Simulation summary

MgCa2P2 (space group No. 36) / r²SCAN / hole mass (along c): 0.96 m_e / hole mass (along a): 0.96 m_e / hole mass (along b): 1.1 m_e
SnY2Rb2O6 (space group No. 12) / r²SCAN / hole mass (along b): 2.1 m_e / hole mass (at 19° from [10−1]): 2.8 m_e / hole mass (at 9° from [101]): 11 m_e
CsMg4Sb2As (space group P4/mmm) / r2SCAN+rVV10 / hole mass (in the ab plane): 0.66 m_e / hole mass (along c): 1.4 m_e
alpha-Ta2SrO6 / r²SCAN / hole mass (along b): 5.1 m_e / hole mass (along a): 8.8 m_e / hole mass (along c): 14 m_e
FrK2At3 (space group P-3m1) / r2SCAN+rVV10 / hole mass (in the ab plane): 2.5 m_e / hole mass (along c): 2.2 m_e
RbPbMn2Cl8 (space group P-3) / r2SCAN+U+rVV10 / hole mass (in the ab plane): 5.5 m_e / hole mass (along c): 4.8 m_e
NpScMgO6 (space group No. 163) / r²SCAN / hole mass (in the ab plane): 8.2 m_e / hole mass (along c): 1.6 m_e
CeClF3 (space group No. 12) / r²SCAN / hole mass (along c): 0.96 m_e / hole mass (normal to the bc plane): 16 m_e / hole mass (along b): 20 m_e
BaBeAsO4F (space group No. 9) / r²SCAN / hole mass (at 2° from the normal to the bc plane): 9.1 m_e / hole mass (along b): 11 m_e / hole mass (at 2° from c): 18 m_e
BaLaCuTe3 (space group P21/m) / r2SCAN+rVV10 / hole mass (along b): 0.40 m_e / hole mass (at 6° from [101]): 5.2 m_e / hole mass (at 4° from [10−1]): 23 m_e
MgCoTiP3O12 (space group No. 161) / r2SCAN+U / hole mass (in the ab plane): 1.8 m_e / hole mass (along c): 13 m_e
La6Ge3S14 (space group No. 143) / r²SCAN / hole mass (in the ab plane): 4.4 m_e / hole mass (along c): 1.3 m_e
W2Ba4LiN7 (space group No. 13) / r²SCAN / hole mass (along b): 5.9 m_e / hole mass (at 8° from the normal to the bc plane): 6.4 m_e / hole mass (at 8° from c): 17 m_e
UCrO4 (space group No. 60) / r2SCAN+U / hole mass (along a): 2.8 m_e / hole mass (along c): 14 m_e
GaIn2Cu3Se6 (space group No. 5) / r²SCAN / hole mass (along a): 0.72 m_e / hole mass (along b): 0.78 m_e / hole mass (normal to the ab plane): 0.93 m_e
Nb2CuO6 (space group No. 12) / r²SCAN / hole mass (along b): 4.0 m_e / hole mass (along a): 8.8 m_e
zeolite ABW-type LiZnAsO4·H2O / r²SCAN / hole mass (along b): 4.9 m_e / hole mass (along c): 15 m_e / hole mass (along a): 17 m_e
RhAg2F5 (space group No. 63) / r²SCAN / hole mass (along b): 5.7 m_e / hole mass (along c): 6.5 m_e / hole mass (along a): 10 m_e
C21H14BrFO2S (space group No. 2) / r2SCAN+rVV10 / hole mass (at 3° from a): 2.0 m_e / hole mass (at 17° from the normal to the ab plane): 6.2 m_e
CoYCsBr6 (space group No. 5) / r2SCAN+U+rVV10 / hole mass (along b): 3.7 m_e / hole mass (along a): 3.9 m_e / hole mass (along c): 18 m_e
CeRb2As2O6 (space group No. 164) / r²SCAN / hole mass (in the ab plane): 3.4 m_e / hole mass (along c): 1.8 m_e
EuGa3B4O12 (space group No. 5) / r²SCAN / hole mass (along b): 1.7 m_e / hole mass (at 14° from a): 3.3 m_e / hole mass (at 14° from the normal to the ab plane): 8.6 m_e
Cr3Mn2LiO8 (space group No. 160) / r2SCAN+U / hole mass (in the ab plane): 2.4 m_e / hole mass (along c): 7.7 m_e
FeNa2O3 (space group No. 2) / r2SCAN+U / hole mass (at 16° from [1−10]): 5.4 m_e / hole mass (at 6° from [110]): 12 m_e / hole mass (at 13° from c): 19 m_e